1. PdGeSb [P2₁/c, no. 14]: r2SCAN meta-GGA magnetic moment per atom 0.00 Bohr magnetons per atom
2. VTiO₄ [I4₁md, no. 109]: r²SCAN+U (remark: the magnetic order is undecided) magnetic moment per atom 0.17 Bohr magnetons per atom
3. KC₅ [Pmmm, no. 47]: r2SCAN meta-GGA magnetic moment per atom 0.00 Bohr magnetons per atom
4. ThMnSi [P4/nmm]: r2SCAN meta-GGA magnetic moment per atom 0.00 Bohr magnetons per atom
5. Pb₈Li₆NaCl₂₄ [C2, no. 5]: HSEsol magnetic moment per atom 0.00 Bohr magnetons per atom
6. GdWN3 [Pna21]: r2SCAN meta-GGA magnetic moment per atom 0.00 Bohr magnetons per atom
7. TiMgCu₂Sr₂S₆ [P2₁/c, no. 14]: r²SCAN+rVV10 magnetic moment per atom 0.00 Bohr magnetons per atom
8. Gd3SiO5N [Cmc21]: r2SCAN meta-GGA magnetic moment per atom 0.00 Bohr magnetons per atom
9. MnP-type cobalt monophosphide: r2SCAN meta-GGA magnetic moment per atom 0.14 Bohr magnetons per atom
10. Ni2O [Pn-3m]: r2SCAN meta-GGA magnetic moment per atom 0.00 Bohr magnetons per atom
11. Zr2Hg3 [I4/mmm]: GGA-PBEsol magnetic moment per atom 0.00 Bohr magnetons per atom
12. Sb₂SiO₅ [Cmc2₁, no. 36]: HSE06 hybrid DFT magnetic moment per atom 0.00 Bohr magnetons per atom
13. PbTa₂ [P4/nmm, no. 129]: r2SCAN meta-GGA magnetic moment per atom 0.00 Bohr magnetons per atom
14. Ti2TaB4Bi [Pmmn]: r²SCAN+rVV10 magnetic moment per atom 0.00 Bohr magnetons per atom
15. Ta₁₀Mg₂₁N₃₀ [Cm, no. 8]: r2SCAN meta-GGA magnetic moment per atom 0.00 Bohr magnetons per atom
16. NiAs-type magnesium selenide: r2SCAN meta-GGA magnetic moment per atom 0.00 Bohr magnetons per atom